Calculated properties

- N2O adsorbed on Ir(111) precovered with 7.8 CO per nm², 1.03 nm² cell: rev-vdW-DF2 (remark: the layer rearranges into a higher form than its reference, and a lower one may exist) shortest N–Ir bond length between adsorbate and surface 2.02 Å, shortest O–Ir bond length between adsorbate and surface 2.08 Å, N–N bond length in the adsorbate 1.21 Å, d_N–O of the adsorbed species 1.34 Å